## Cl at the [12̄10](202̄1) STGB in hcp Ru (tilt axis [12̄10], boundary plane (202̄1)), solute at its minimum-energy site, area per solute 0.72 nm²
r²SCAN results
shortest Cl–Ru interatomic distance involving the solute: 2.28 Å
q_Bader of the Cl solute: -0.50 e
V_Vor(Cl solute): 14.8 Å^3